{"formula": "Ba₆BiAl(BO₃)₆", "sg": "P3̄m1", "xc": "hybrid DFT (HSE06)", "calculated band gap [eV]": 4.28}
{"formula": "Co₂TaN₃", "sg": "Cmc2₁", "xc": "DFT (r2SCAN)", "calculated band gap [eV]": 0.71}